First-principles data

| compound | case | theory | remark | result |
|---|---|---|---|---|
| interstitial O near the interface of amorphous ZrO2 on amorphous Al2O3 | 4.9 Å into the amorphous Al2O3 from interface 1, bonded to 2 Al + 1 O at charge +2, bonded to 4 Al at charge -2 | DFT-r2SCAN | one site in one model; one charge is only metastable; the glass itself may hold the carrier; the same calculation in HSE06 missed its lab check | transition level above valence band of amorphous ZrO2 (+1/0) 0.14 eV |
| missing O atom with N added, near the boundary of amorphous ZrO2 on amorphous SiO2 | 0.3 Å deep in a-ZrO2, measured from interface 1 | HISS | one site in one model; a metastable level in HSE06; the glass itself may hold the carrier; the defect moves or rebonds away from this site; includes a wider rearrangement of the stack; the same calculation in HSE06 missed its lab check | transition level above valence band of amorphous ZrO2 (+4/+3) 0.39 eV |